## gas-phase dissociative ionization e⁻ + Hf(NEt2) → Hf + NEt2⁺ (rearranged) + 2 e⁻
CCSD(T)//ωB97X-D3(BJ) results
remark: not checked against measurements; an atom's spin-orbit lowering may be too small
thermochemical onset at 0 K: 9.11 eV

## the gas-phase dissociative electron attachment e⁻ + AlCl2(Me-amd) → AlCl(Me-amd) + Cl⁻, Me-amd: N,N'-dimethylacetamidinato
ωB97M-V//ωB97X-D3(BJ) results
remark: not checked against measurements
thermochemical onset at 0 K: 1.88 eV

## the gas-phase dissociative electron attachment e⁻ + Nb(NtBu)Cl → Nb(NtBu) + Cl⁻
ωB97M-V//ωB97X-D3(BJ) results
remark: not checked against measurements
thermochemical onset at 0 K: 1.21 eV

## the gas-phase dissociative electron attachment e⁻ + Si(allyl)H3 → Si(allyl)H2⁻ (rearranged) + H
PBE0-D3(BJ)//ωB97X-D3(BJ) results
remark: not checked against measurements
thermochemical onset at 0 K: 2.39 eV

## gas-phase electron-impact dissociative ionization W(CO)(N2) + e⁻ → N2⁺ + W(CO) + 2e⁻
r2SCAN-D4//ωB97X-D3(BJ) results
remark: not checked against measurements; a ground state's spin is unsure
thermochemical onset at 0 K: 16.72 eV

## electron-impact ion-pair formation of Cd⁺ and F⁻ from gas-phase CdF
CCSD(T)//ωB97X-D3(BJ) results
remark: not checked against measurements
thermochemical onset at 0 K: 8.06 eV

## gas-phase dissociative ionization e⁻ + GaMe2(iBu) → GaMe(iBu) + CH3⁺ + 2 e⁻
r2SCAN-D4//ωB97X-D3(BJ) results
remark: not checked against measurements
thermochemical onset at 0 K: 13.12 eV

## gas-phase dipolar dissociation e⁻ + FeF(CO)4 → FeF(CO)3⁻ + CO⁺ + e⁻
ωB97M-V//ωB97X-D3(BJ) results
remark: not checked against measurements; the double hybrid and the other functionals disagree; spin-contaminated
thermochemical onset at 0 K: 12.71 eV

## dissociative electron attachment to gas-phase CH2FBr yielding CH2Br⁻ + F
B2GP-PLYP-D3(BJ)//ωB97X-D3(BJ) results
remark: not checked against measurements
thermochemical onset at 0 K: 3.79 eV

## the gas-phase ion-pair formation e⁻ + SeO(OH) → Se(OH)⁺ + O⁻ + e⁻
B2GP-PLYP-D3(BJ)//ωB97X-D3(BJ) results
remark: not checked against measurements
thermochemical onset at 0 K: 11.77 eV

## gas-phase ion-pair formation e⁻ + SnCl(NMe2) → Sn(NMe2)⁺ + Cl⁻ + e⁻
ωB97M-V//ωB97X-D3(BJ) results
remark: not checked against measurements
thermochemical onset at 0 K: 6.87 eV

## gas-phase dissociative electron attachment e⁻ + SiMe3(vinyl) → SiMe2(vinyl) + CH3⁻
B2GP-PLYP-D3(BJ)//ωB97X-D3(BJ) results
remark: not checked against measurements
thermochemical onset at 0 K: 3.83 eV

## dissociative electron capture by In(NH2)2 in the gas phase giving In(NH2) + NH2⁻
B2GP-PLYP-D3(BJ)//ωB97X-D3(BJ) results
remark: not checked against measurements
thermochemical onset at 0 K: 0.48 eV

## the gas-phase dissociative electron attachment e⁻ + SiF2I2 → SiFI2 + F⁻
CCSD(T)//ωB97X-D3(BJ) results
remark: not checked against measurements
thermochemical onset at 0 K: 3.15 eV

## dissociative electron attachment to gas-phase SiH2Br yielding Br⁻ and SiH2
ωB97M-V//ωB97X-D3(BJ) results
remark: not checked against measurements
thermochemical onset at 0 K: -0.39 eV

## the gas-phase dissociative electron attachment e⁻ + TaH2 → TaH + H⁻
PBE0-D3(BJ)//ωB97X-D3(BJ) results
remark: not checked against measurements; a ground state's spin is unsure
thermochemical onset at 0 K: 2.37 eV

## gas-phase dissociative ionization e⁻ + SiHEt2 → SiHEt⁺ + C2H5 + 2 e⁻
ωB97M-V//ωB97X-D3(BJ) results
remark: not checked against measurements
thermochemical onset at 0 K: 10.50 eV

## gas-phase dissociative ionization e⁻ + Si(GeH3)(OMe)3 → Si(GeH3)(OMe)2⁺ + OCH3 + 2 e⁻
ωB97M-V//ωB97X-D3(BJ) results
remark: not checked against measurements
thermochemical onset at 0 K: 10.91 eV

## the gas-phase dissociative electron attachment e⁻ + NiHBr → NiBr + H⁻
ωB97M-V//ωB97X-D3(BJ) results
remark: not checked against measurements
thermochemical onset at 0 K: 1.50 eV

## electron-induced fragmentation of gas-phase PdO into O⁺, a neutral palladium atom and 2 outgoing electrons
ωB97M-V//ωB97X-D3(BJ) results
remark: not checked against measurements
thermochemical onset at 0 K: 15.93 eV

## gas-phase dissociative ionization e⁻ + AlMe(NH2) → Al(NH2) + CH3⁺ + 2 e⁻
PBE0-D3(BJ)//ωB97X-D3(BJ) results
remark: not checked against measurements
thermochemical onset at 0 K: 11.75 eV

## the gas-phase dissociative electron attachment e⁻ + nBu → 1-C4H8 + H⁻, parent molecule: butyl radical
CCSD(T)//ωB97X-D3(BJ) results
remark: not checked against measurements
thermochemical onset at 0 K: 0.67 eV

## gas-phase dissociative electron attachment e⁻ + AlCl2(dmp) → AlCl2 + dmp⁻, dmp: 3-dimethylaminopropyl
r2SCAN-D4//ωB97X-D3(BJ) results
remark: not checked against measurements
thermochemical onset at 0 K: 4.57 eV

## gas-phase dissociative ionization e⁻ + tBuCHO → (CH3)3CCO⁺ + H + 2 e⁻, parent molecule: 2,2-dimethylpropanal
B2GP-PLYP-D3(BJ)//ωB97X-D3(BJ) results
remark: this method's mean absolute error is over its lab check's limit
thermochemical onset at 0 K: 10.07 eV

## gas-phase dissociative ionization e⁻ + AsH(NHMe)2 → As(NHMe)2 + H⁺ + 2 e⁻
ωB97M-V//ωB97X-D3(BJ) results
remark: not checked against measurements
thermochemical onset at 0 K: 16.38 eV

## the gas-phase dissociative ionization e⁻ + NbO(OMe)3 → Nb(OMe)3⁺ + O + 2 e⁻
PBE0-D3(BJ)//ωB97X-D3(BJ) results
remark: not checked against measurements
thermochemical onset at 0 K: 13.20 eV

## reaction BBr2(SH)(g) + e⁻ → BBr2⁺(g) + SH(g) + 2e⁻
ωB97M-V//ωB97X-D3(BJ) results
remark: not checked against measurements
thermochemical onset at 0 K: 11.54 eV

## gas-phase dissociative ionization e⁻ + GaH3(SMe2) → GaH3 + Me2S⁺ + 2 e⁻
B2GP-PLYP-D3(BJ)//ωB97X-D3(BJ) results
remark: not checked against measurements
thermochemical onset at 0 K: 9.29 eV

## the gas-phase ion-pair formation e⁻ + NbO(OH)3 → Nb(OH)3⁺ + O⁻ + e⁻
PBE0-D3(BJ)//ωB97X-D3(BJ) results
remark: not checked against measurements
thermochemical onset at 0 K: 12.62 eV

## the gas-phase dissociative ionization e⁻ + Al(SiH3)Cl → AlCl⁺ + SiH3 + 2 e⁻
CCSD(T)//ωB97X-D3(BJ) results
remark: not checked against measurements
thermochemical onset at 0 K: 10.23 eV

## gas-phase dissociative electron attachment e⁻ + BHMe → BH + CH3⁻
ωB97M-V//ωB97X-D3(BJ) results
remark: not checked against measurements
thermochemical onset at 0 K: 3.51 eV

## gas-phase ion-pair formation e⁻ + BMe(OH) → BMe⁺ + OH⁻ + e⁻
CCSD(T)//ωB97X-D3(BJ) results
remark: not checked against measurements
thermochemical onset at 0 K: 12.14 eV